Q: What does DFT (r2SCAN) give for AgMg2GaS4 in I-42m, #121?
A: The Ag 4d orbital occupancy per atom is 9.9, the barycentre of the filled part of the Ag 4d band referenced to the valence band edge Ev is -2.40 eV, the Ga 4s orbital occupancy per atom is 0.9, the barycentre of the filled part of the Ga 4s band referenced to the valence band edge Ev is -7.84 eV, the Ga 4p orbital occupancy per atom is 1.7 and the S 3p orbital occupancy per atom is 5.1.

Task: estimate the r2SCAN+rVV10 result for C24H32Br6N4Pb in P-1, #2.
Answer: N 2p orbital occupancy per atom 3.5, barycentre of the filled part of the N 2p band referenced to the valence band edge Ev -8.53 eV, H 1s orbital occupancy per atom 0.6, barycentre of the filled part of the H 1s band referenced to the valence band edge Ev -6.44 eV, Pb 6s orbital occupancy per atom 2.0 and barycentre of the filled part of the Pb 6s band referenced to the valence band edge Ev -6.31 eV

Task: estimate the r2SCAN+rVV10 result for (ClO2)RuF6 in P2/c, #13.
Answer: F 2p orbital occupancy per atom 5.5 and barycentre of the filled part of the F 2p band referenced to the valence band edge Ev -2.96 eV

Q: What does DFT (r2SCAN) give for NiRh3In4 in I4/mmm, #139?
A: The In 5p orbital occupancy per atom is 2.1 and the barycentre of the filled part of the In 5p band referenced to the Fermi energy is -4.21 eV.

Task: estimate the DFT (r2SCAN) result for Zr4Rh3Au in Imm2, #44.
Answer: Zr 4d orbital occupancy per atom 2.9, barycentre of the filled part of the Zr 4d band referenced to the Fermi energy -2.38 eV, Rh 4d orbital occupancy per atom 8.3, barycentre of the filled part of the Rh 4d band referenced to the Fermi energy -2.93 eV, Au 5d orbital occupancy per atom 9.5 and barycentre of the filled part of the Au 5d band referenced to the Fermi energy -5.63 eV

Task: estimate the DFT (r2SCAN) result for Au8Zn2Si in Immm, #71.
Answer: Au 5d orbital occupancy per atom 9.7, barycentre of the filled part of the Au 5d band referenced to the Fermi energy -4.85 eV, Zn 3d orbital occupancy per atom 10, barycentre of the filled part of the Zn 3d band referenced to the Fermi energy -7.76 eV, Si 3p orbital occupancy per atom 3.2 and barycentre of the filled part of the Si 3p band referenced to the Fermi energy -4.90 eV

Q: What does r2SCAN+rVV10 give for C6H5F4NO3S in P21/c, #14?
A: The C 2p orbital occupancy per atom is 2.6, the barycentre of the filled part of the C 2p band referenced to the valence band edge Ev is -5.25 eV, the H 1s orbital occupancy per atom is 0.7, the barycentre of the filled part of the H 1s band referenced to the valence band edge Ev is -5.95 eV, the O 2p orbital occupancy per atom is 4.9 and the barycentre of the filled part of the O 2p band referenced to the valence band edge Ev is -2.43 eV.

Task: estimate the DFT (r2SCAN) result for Sc4SnCBi in Cmcm, #63.
Answer: Sc 3d orbital occupancy per atom 1.8, barycentre of the filled part of the Sc 3d band referenced to the Fermi energy -2.52 eV, Sn 5s orbital occupancy per atom 1.5, barycentre of the filled part of the Sn 5s band referenced to the Fermi energy -7.88 eV, Sn 5p orbital occupancy per atom 3.5 and barycentre of the filled part of the Sn 5p band referenced to the Fermi energy -2.33 eV

Q: What does DFT (r2SCAN) give for Ir12In2Si7 in P-6, #174?
A: The Ir 5d orbital occupancy per atom is 8.1, the barycentre of the filled part of the Ir 5d band referenced to the Fermi energy is -3.32 eV, the In 5s orbital occupancy per atom is 1.1, the barycentre of the filled part of the In 5s band referenced to the Fermi energy is -5.88 eV, the In 5p orbital occupancy per atom is 1.9 and the barycentre of the filled part of the In 5p band referenced to the Fermi energy is -4.70 eV.

Task: estimate the DFT (r2SCAN) result for YbRhIn5 in P4/mmm, #123.
Answer: In 5s orbital occupancy per atom 1.0, barycentre of the filled part of the In 5s band referenced to the Fermi energy -5.74 eV, In 5p orbital occupancy per atom 1.9 and barycentre of the filled part of the In 5p band referenced to the Fermi energy -3.21 eV

Q: What does DFT (r2SCAN) give for KYb2F7 in Cmmm, #65?
A: The K 3p orbital occupancy per atom is 6.0, the barycentre of the filled part of the K 3p band referenced to the valence band edge Ev is -11.42 eV, the Yb 5d orbital occupancy per atom is 0.9, the barycentre of the filled part of the Yb 5d band referenced to the valence band edge Ev is -3.90 eV, the Yb 4f orbital occupancy per atom is 13 and the barycentre of the filled part of the Yb 4f band referenced to the valence band edge Ev is -1.22 eV.

Task: estimate the DFT (r2SCAN) result for HfFe4In in F-43m, #216.
Answer: In 5p orbital occupancy per atom 2.7 and barycentre of the filled part of the In 5p band referenced to the Fermi energy -3.45 eV

Task: estimate the DFT (r2SCAN) result for CsSr(N3)3 in C2/c.
Answer: Cs 5p orbital occupancy per atom 6.0, barycentre of the filled part of the Cs 5p band referenced to the valence band edge Ev -7.16 eV, N 2p orbital occupancy per atom 3.3 and barycentre of the filled part of the N 2p band referenced to the valence band edge Ev -4.19 eV

Task: estimate the r2SCAN+rVV10 result for RbNaPaBr6 in P-31c.
Answer: Rb 4p orbital occupancy per atom 6.0, barycentre of the filled part of the Rb 4p band referenced to the valence band edge Ev -11.11 eV, Pa 6d orbital occupancy per atom 2.2, Pa 5f orbital occupancy per atom 1.8, barycentre of the filled part of the Pa 5f band referenced to the valence band edge Ev -1.30 eV and Br 4p orbital occupancy per atom 5.4

Q: What does DFT (r2SCAN) give for Bi3NF6 in Pbcm, #57?
A: The Bi 6s orbital occupancy per atom is 1.9, the barycentre of the filled part of the Bi 6s band referenced to the valence band edge Ev is -8.05 eV, the Bi 6p orbital occupancy per atom is 1.2, the barycentre of the filled part of the Bi 6p band referenced to the valence band edge Ev is -3.53 eV, the N 2p orbital occupancy per atom is 4.2 and the barycentre of the filled part of the N 2p band referenced to the valence band edge Ev is -1.71 eV.

Task: estimate the DFT (r2SCAN) result for Sr2Pd4Ge3P in P-4m2, #115.
Answer: Pd 4d orbital occupancy per atom 9.3, barycentre of the filled part of the Pd 4d band referenced to the Fermi energy -3.60 eV, Ge 4s orbital occupancy per atom 1.6, barycentre of the filled part of the Ge 4s band referenced to the Fermi energy -8.71 eV, Ge 4p orbital occupancy per atom 3.0 and barycentre of the filled part of the Ge 4p band referenced to the Fermi energy -3.06 eV

Q: What does r2SCAN+rVV10 give for KNa3Au2Bi2 in Pm, #6?
A: The Bi 6p orbital occupancy per atom is 4.2 and the barycentre of the filled part of the Bi 6p band referenced to the valence band edge Ev is -1.58 eV.

Q: What does DFT (r2SCAN) give for ThZrF8 in P21/c?
A: The Th 6d orbital occupancy per atom is 1.1, the barycentre of the filled part of the Th 6d band referenced to the valence band edge Ev is -2.80 eV, the Th 5f orbital occupancy per atom is 0.5, the barycentre of the filled part of the Th 5f band referenced to the valence band edge Ev is -1.90 eV, the Zr 4d orbital occupancy per atom is 1.4 and the barycentre of the filled part of the Zr 4d band referenced to the valence band edge Ev is -2.94 eV.

Q: What does DFT (r2SCAN) give for TiVInC in P-3m1, #164?
A: The Ti 3d orbital occupancy per atom is 2.8, the barycentre of the filled part of the Ti 3d band referenced to the Fermi energy is -2.39 eV, the V 3d orbital occupancy per atom is 3.9, the barycentre of the filled part of the V 3d band referenced to the Fermi energy is -2.44 eV, the In 5s orbital occupancy per atom is 1.1 and the barycentre of the filled part of the In 5s band referenced to the Fermi energy is -5.82 eV.

Q: What does DFT (r2SCAN) give for Zr5TaRu6 in Immm, #71?
A: The Zr 4d orbital occupancy per atom is 2.9, the barycentre of the filled part of the Zr 4d band referenced to the Fermi energy is -3.22 eV, the Ta 5d orbital occupancy per atom is 3.7, the barycentre of the filled part of the Ta 5d band referenced to the Fermi energy is -3.45 eV, the Ru 4d orbital occupancy per atom is 7.4 and the barycentre of the filled part of the Ru 4d band referenced to the Fermi energy is -3.13 eV.

Task: estimate the DFT (r2SCAN) result for Mg2In2Sn in C2/c, #15.
Answer: In 5s orbital occupancy per atom 1.5, barycentre of the filled part of the In 5s band referenced to the Fermi energy -5.09 eV, In 5p orbital occupancy per atom 2.3, barycentre of the filled part of the In 5p band referenced to the Fermi energy -2.84 eV, Sn 5s orbital occupancy per atom 1.7 and barycentre of the filled part of the Sn 5s band referenced to the Fermi energy -7.30 eV

Q: What does DFT (r2SCAN) give for Cu6AuAl2 in P-1, #2?
A: The Cu 3d orbital occupancy per atom is 9.8, the barycentre of the filled part of the Cu 3d band referenced to the Fermi energy is -3.31 eV, the Au 5d orbital occupancy per atom is 9.6, the barycentre of the filled part of the Au 5d band referenced to the Fermi energy is -5.83 eV, the Al 3p orbital occupancy per atom is 2.7 and the barycentre of the filled part of the Al 3p band referenced to the Fermi energy is -4.27 eV.

Q: What does DFT (r2SCAN) give for V2Co9Zn in P4/mmm, #123?
A: The V 3d orbital occupancy per atom is 3.9, the barycentre of the filled part of the V 3d band referenced to the Fermi energy is -2.83 eV, the Co 3d orbital occupancy per atom is 7.8, the barycentre of the filled part of the Co 3d band referenced to the Fermi energy is -2.62 eV, the Zn 3d orbital occupancy per atom is 9.9 and the barycentre of the filled part of the Zn 3d band referenced to the Fermi energy is -7.78 eV.

Q: What does r2SCAN+rVV10 give for Rb2Sc2SnS6 in C2/m, #12?
A: The S 3p orbital occupancy per atom is 4.9 and the barycentre of the filled part of the S 3p band referenced to the valence band edge Ev is -1.70 eV.

Q: What does DFT (r2SCAN) give for Ti3CuZn2 in P4/mmm, #123?
A: The Ti 3d orbital occupancy per atom is 3.1, the barycentre of the filled part of the Ti 3d band referenced to the Fermi energy is -1.45 eV, the Cu 3d orbital occupancy per atom is 9.6, the barycentre of the filled part of the Cu 3d band referenced to the Fermi energy is -3.34 eV, the Zn 3d orbital occupancy per atom is 9.9 and the barycentre of the filled part of the Zn 3d band referenced to the Fermi energy is -7.18 eV.

Task: estimate the DFT (r2SCAN) result for skutterudite CeRu4P12.
Answer: Ce 5d orbital occupancy per atom 2.2, barycentre of the filled part of the Ce 5d band referenced to the valence band edge Ev -4.11 eV, Ce 4f orbital occupancy per atom 1.2, barycentre of the filled part of the Ce 4f band referenced to the valence band edge Ev -0.74 eV, Ru 4d orbital occupancy per atom 7.4 and barycentre of the filled part of the Ru 4d band referenced to the valence band edge Ev -2.49 eV

Task: estimate the DFT (r2SCAN) result for Sc4Mn2Zn3C3 in C2/c, #15.
Answer: Sc 3d orbital occupancy per atom 1.9, barycentre of the filled part of the Sc 3d band referenced to the Fermi energy -2.27 eV, Mn 3d orbital occupancy per atom 5.6, barycentre of the filled part of the Mn 3d band referenced to the Fermi energy -2.70 eV, Zn 3d orbital occupancy per atom 10 and barycentre of the filled part of the Zn 3d band referenced to the Fermi energy -7.32 eV

Task: estimate the r2SCAN+U result for Cs2MnV2O6Br2 in Cmm2, #35.
Answer: O 2p orbital occupancy per atom 4.8, barycentre of the filled part of the O 2p band referenced to the valence band edge Ev -3.25 eV, Br 4p orbital occupancy per atom 5.7 and barycentre of the filled part of the Br 4p band referenced to the valence band edge Ev -1.21 eV

Q: What does DFT (r2SCAN) give for Pd4Au5In in P-1, #2?
A: The Pd 4d orbital occupancy per atom is 9.4, the barycentre of the filled part of the Pd 4d band referenced to the Fermi energy is -2.33 eV, the Au 5d orbital occupancy per atom is 9.7, the barycentre of the filled part of the Au 5d band referenced to the Fermi energy is -4.20 eV, the In 5s orbital occupancy per atom is 1.2 and the barycentre of the filled part of the In 5s band referenced to the Fermi energy is -6.29 eV.

Q: What does DFT (r2SCAN) give for ScHfBi in I4/mmm, #139?
A: The Sc 3d orbital occupancy per atom is 1.9, the barycentre of the filled part of the Sc 3d band referenced to the Fermi energy is -1.63 eV, the Hf 5d orbital occupancy per atom is 3.2, the barycentre of the filled part of the Hf 5d band referenced to the Fermi energy is -1.59 eV, the Bi 6s orbital occupancy per atom is 1.6 and the barycentre of the filled part of the Bi 6s band referenced to the Fermi energy is -11.79 eV.

Task: estimate the DFT (r2SCAN) result for SrNiIrZn in R3m, #160.
Answer: Ni 3d orbital occupancy per atom 8.9, barycentre of the filled part of the Ni 3d band referenced to the Fermi energy -1.92 eV, Ir 5d orbital occupancy per atom 8.5, barycentre of the filled part of the Ir 5d band referenced to the Fermi energy -2.54 eV, Zn 3d orbital occupancy per atom 10 and barycentre of the filled part of the Zn 3d band referenced to the Fermi energy -7.50 eV

Task: estimate the r2SCAN+U result for Pu2NCl3 in Iba2, #45.
Answer: Cl 3p orbital occupancy per atom 5.3 and barycentre of the filled part of the Cl 3p band referenced to the valence band edge Ev -4.07 eV